We ran RPBE//rev-vdW-DF2 on AlI3 adsorbed on Al/Ni-terminated NiAl(110) precovered with 1.2 iPr-amd per nm² (1.64 nm² cell, iPr-amd: N,N'-diisopropylacetamidinate) (remark: the same calculation in rev-vdW-DF2 missed its lab check on clean surfaces; a bond is so stretched that an adsorbate may be little more than its pieces; an adsorbed state may be short-lived; it may split as it lands; the clean surface's cell may differ in width) and found that its change in adsorption energy from the clean surface (positive if weaker) is 1.36 eV. We ran rev-vdW-DF2 on HCOO/Rh(111) (methylcyclopentadienyl precoverage 1.9 nm⁻²) (surface cell area 1.57 nm²) (remark: this method missed its lab check on clean surfaces; the clean surface's cell may differ in width) and found that its change in adsorption energy from the clean surface (positive if weaker) is -0.10 eV.